DFT results

When CoCp(CO)2 adsorbed on fluorinated rutile SnO2(110), with 4.7 terminal F and 4.7 bridging F per nm² (molecularly adsorbed at 0.78 per nm²) is calculated with r2SCAN+rVV10 (remark: the gap nearly closes, so it's sensitive to the cell and method), the d<sub>min</sub>(Co_ads-F_surf) is 2.21 Å, the maximum change in Co–C bond length upon adsorption is 0.075 Å, the largest change in C-C bond length on adsorption is -0.028 Å and the maximum change in C–O bond length upon adsorption is -0.017 Å.